Calculated properties

formula  case  method  remark  ΔE_ads (negative means binding) [eV]
SiH4 adsorbed on α-quartz SiO2(10-10) with 7.6 vicinal silanols per nm²  non-dissociative adsorption, θ = 0.76 nm⁻²  rev-vdW-DF2//r²SCAN+rVV10  the same calculation in r2SCAN+rVV10 missed its lab check  -0.18